When RbLiCl2 [Cmcm] is calculated with r2SCAN, the formation energy per atom is -2.2 eV/atom. When ruthenium monoboride [I4_1md] is calculated with WC (remark: doubtful: it includes the strain energy of another functional's geometry), the formation energy per atom is -0.3 eV/atom. When Ag5Cu [Amm2] is calculated with r2SCAN, the formation energy per atom is 0.1 eV/atom. We ran LAK on Pt2Ag7 [P-62m] (remark: doubtful: it includes the strain energy of another functional's geometry) and found that its formation energy per atom is 0.0 eV/atom. When Na10CuAgAs4 [P2/m] is calculated with r2SCAN, the formation energy per atom is -0.5 eV/atom. We ran WC on YTiCu2Pd4 [Pmm2] (remark: doubtful: it includes the strain energy of another functional's geometry) and found that its formation energy per atom is -0.5 eV/atom. We ran LDA on Sc5CuSe2S6 [R3m] (remark: doubtful: it includes the strain energy of another functional's geometry) and found that its formation energy per atom is -1.8 eV/atom. When Pd25Ge9 [P-3] is calculated with PET-OMat-S (machine-learned potential), the formation energy per atom is -0.5 eV/atom. When AgIn3 [P-6m2] is calculated with SCAN+rVV10 (remark: doubtful: it includes the strain energy of another functional's geometry), the formation energy per atom is 0.1 eV/atom. When Ni3Pd5Se8 [C2/m] is calculated with SevenNet-l3i5 (machine-learned potential), the formation energy per atom is -0.2 eV/atom. When BaAu2InSn [P4/nmm] is calculated with PBEsol, the formation energy per atom is -0.6 eV/atom. When Sc3Zr [P6_3/mmc] is calculated with r²SCAN+D3(BJ)-ATM, the formation energy per atom is 0.0 eV/atom. We ran HSE06 on Pb4Sn2S2TeSe3 [Cm] and found that its formation energy per atom is -0.5 eV/atom. When Hf4N [Cmmm] is calculated with PBEsol, the formation energy per atom is -0.8 eV/atom. We ran r²SCAN-L on Cr8BC3 [P422] and found that its formation energy per atom is 0.0 eV/atom. We ran mBEEF on Ca2Pd2Cu [Immm] (remark: doubtful: it includes the strain energy of another functional's geometry) and found that its formation energy per atom is -0.6 eV/atom. When WCrFeAl [F-43m] is calculated with HSE06 (remark: doubtful: it includes the strain energy of another functional's geometry), the formation energy per atom is 0.4 eV/atom. When ZrTi2SnSe8 [C2/m] is calculated with HSE06+D3(BJ) (remark: doubtful: it includes the strain energy of another functional's geometry), the formation energy per atom is -1.1 eV/atom. We ran PBEsol on Ba6Ni2S7O [C2] and found that its formation energy per atom is -1.7 eV/atom. When MgZn2HgTe4 [I-4] is calculated with MACE-MPA-0+D3(BJ) (machine-learned potential), the formation energy per atom is -0.4 eV/atom. When Mg2SnSiAs4 [I-4] is calculated with HSE06, the formation energy per atom is -0.4 eV/atom. We ran LDA on SrAu2Zn2 [P4/nmm] (remark: doubtful: it includes the strain energy of another functional's geometry) and found that its formation energy per atom is -0.5 eV/atom. We ran HSE06 on Sc3MnNi2 [P4/mmm] (remark: doubtful: it includes the strain energy of another functional's geometry) and found that its formation energy per atom is -0.3 eV/atom. When NiSnSb [Pmn2_1] is calculated with mBEEF (remark: doubtful: it includes the strain energy of another functional's geometry), the formation energy per atom is -0.2 eV/atom. We ran r2SCAN on Cd2Zn4S2TeSe3 [Cm] and found that its formation energy per atom is -0.8 eV/atom. When TaPt2 [Pnma] is calculated with mBEEF (remark: doubtful: it includes the strain energy of another functional's geometry), the formation energy per atom is -0.8 eV/atom. We ran WC on rubidium aluminate [I-42d] (remark: doubtful: it includes the strain energy of another functional's geometry) and found that its formation energy per atom is -2.6 eV/atom. When ZrCo2As2 [P4/nmm] is calculated with PBEsol, the formation energy per atom is -0.6 eV/atom. We ran HSE06 on Hf5MoRu4 [P4/mmm] (remark: doubtful: it includes the strain energy of another functional's geometry) and found that its formation energy per atom is -0.8 eV/atom. When Ce2Br5 [P21/m] is calculated with HSE06 (remark: doubtful: it includes the strain energy of another functional's geometry), the formation energy per atom is -2.3 eV/atom. We ran r2SCAN on K4Bi3SbS4Se4 [Cm] (remark: doubtful: it includes the strain energy of another functional's geometry) and found that its formation energy per atom is -0.9 eV/atom. When LaAg2Sn2 [I4/mmm] is calculated with PBEsol, the formation energy per atom is -0.5 eV/atom.